Calculated properties

[r2SCAN+rVV10] F5ScSr (space group C2/c): bulk modulus K = 67 GPa
[DFT (r2SCAN)] HfTiO2 (space group P-6): bulk modulus K = 230 GPa
[DFT (r2SCAN)] B2IrOs (space group P-6m2): bulk modulus K = 349 GPa
[DFT (r2SCAN)] C4Mo4Y (space group I4/m), no spin: bulk modulus K = 206 GPa
[r2SCAN+rVV10] O8RbRhS2 (space group C2/m): bulk modulus K = 44 GPa
[DFT (r2SCAN)] Be9Lu2Ni8 (space group R-3m): bulk modulus K = 150 GPa
[DFT (PBE)] C15 Al2Sc: bulk modulus K = 88 GPa
[DFT (r2SCAN)] NiPdSi (space group P-62m): bulk modulus K = 205 GPa
[DFT (r2SCAN)] SiO2 (space group I-42d): bulk modulus K = 201 GPa [expt.: SiO2 (amorphous): bulk modulus 36.9 GPa]
[DFT (r2SCAN)] aluminium orthovanadate (AlVO4) (space group Cmcm), no spin: bulk modulus K = 122 GPa
[DFT (r2SCAN)] OV2Zn4 (space group P-3m1): bulk modulus K = 113 GPa
[r2SCAN+rVV10] AuInTe2 (space group I-42d): bulk modulus K = 52 GPa